Computed values

Ru₂AuAl₃ [Cmmm, No. 65] was studied in r2SCAN-L (remark: doubtful: it includes the strain energy of another functional's geometry), where its E_form equals -0.63 eV per atom. CoPt3 [C2/m] was studied in DFT-LDA (remark: doubtful: it includes the strain energy of another functional's geometry), where its E_form equals 0.01 eV per atom. Within DFT (PBEsol), AlB₇N₈ [P3m1, No. 156] (+1% biaxial strain in the (0001) plane, other dimensions held) is found to have a total energy per atom referenced to zero strain of 3.403 meV atom⁻¹ and an average of the two in-plane principal stresses (tension taken as positive) of 8.799 GPa. Na₂HgSiSe₄ [I4̄2m, No. 121] was studied in r2SCAN meta-GGA, where its lowest ω_opt(Γ) (< 0 if imaginary) equals 29.43 1/cm. Within HSE06 hybrid DFT, Y₃ZnNiCuAl₃ [P6̄, No. 174] (remark: doubtful: it includes the strain energy of another functional's geometry) is found to have an E_form of -0.56 eV per atom. Within DFT (PBEsol), Mg₅Y [Cmmm, No. 65] (+2.4% shear strain between [001] and [100]) is found to have an average DOS within approximately ±0.2 eV of the Fermi level of 0.603 states/eV per atom, a total energy per atom referenced to zero strain of 1.386 meV atom⁻¹ and a shearing stress of 0.789 GPa. Y₃CoNi₂ [P4/mmm, No. 123] was studied in MACE-MPA-0 (machine-learned potential), where its C44 equals 27.86 GPa, its Poisson's ratio from the Hill-averaged bulk and shear moduli equals 0.315, its longitudinal sound speed in the polycrystalline material equals 4.518 km/s, its polycrystalline shear wave velocity equals 2.346 km/s and its Debye temperature derived from elastic moduli equals 291.1 K. LaZrCo₂Ge₂ [P3̄m1, No. 164] was studied in MACE-MPA-0 (machine-learned potential), where its mean atomic volume equals 18.6 A^3/atom.